Simulation summary

We ran r2SCAN on O vacancy decorated with 2 F atoms near the amorphous Al$_2$O$_3$/amorphous InGaZnO$_4$ interface (a-Al$_2$O$_3$ side of interface 1, d = 2.0 Å) (remark: one site in one model; a lower structure may be missing; not checked against measurements) and found that its total energy gain from adding 2 free F atoms, with the Fermi level at the top of the valence band of amorphous InGaZnO$_4$ is 6.88 eV, its binding energy of 2 F relative to free atoms (positive = bound), with the Fermi level at midgap of amorphous InGaZnO$_4$ is 8.39 eV and its binding energy of 2 F relative to free atoms (positive = bound), with the Fermi level at the conduction band minimum of amorphous InGaZnO$_4$ is 9.90 eV.

When an O vacancy with added 2 F near the interface of amorphous SiO$_2$ on amorphous InGaZnO$_4$ (model 2) (a-InGaZnO$_4$ side of interface 2, d = 0.5 Å) is calculated with HSE06 (remark: one site in one model; the defect moves or rebonds away from this site; a lower structure may be missing; not checked against measurements), the total energy gain from adding 2 free F atoms, with the Fermi level at the top of the valence band of amorphous InGaZnO$_4$ is 3.73 eV, the binding energy of 2 F relative to free atoms (positive = bound), with the Fermi level at midgap of amorphous InGaZnO$_4$ is 6.35 eV and the binding energy of 2 F relative to free atoms (positive = bound), with the Fermi level at the conduction band minimum of amorphous InGaZnO$_4$ is 8.97 eV.